- thermal ALD of TiSi2 on Si-terminated C54 TiSi2(111) using TiF4 followed by SiH3N(CH3)2, doses: 10 Pa for 2 s then 100 Pa for 10 s, with 5 s purges: a mean-field microkinetic model on r2SCAN+rVV10//rev-vdW-DF2 (worse than guessing on published processes) (remark: this model missed its lab check; some by-products' volatility is assumed; saturation is unsure, as dense layers rebuild the surface; no growth of TiSi2, with solid SiC favoured; that may be false, as this functional puts deposition too far uphill; not yet steady) net areal density of Si atoms added per cycle at 100 °C 0.00 atoms/nm², net areal density of Ti atoms added per cycle at 100 °C 0.00 atoms/nm², net areal density of Si atoms added per cycle at 300 °C 0.0072 atoms/nm², net areal density of Ti atoms added per cycle at 300 °C 0.00 atoms/nm²
- thermal ALD of TaSi2 on Si-terminated TaSi2(10-12) from Ta(CH3)3Cl2, then Si3H8, doses: 10 Pa for 2 s then 100 Pa for 10 s, with 5 s purges: a mean-field microkinetic model on RPBE//rev-vdW-DF2 (worse than guessing on published processes) (remark: this model missed its lab check; the model has no sink for the precursor's carbon, so any that stays limits growth; saturation is unsure, as dense layers rebuild the surface; no growth of TaSi2; that may be false, as this functional puts deposition too far uphill) net areal density of Si atoms added per cycle at 400 °C 0.00 atoms/nm², net areal density of Ta atoms added per cycle at 400 °C 0.00 atoms/nm²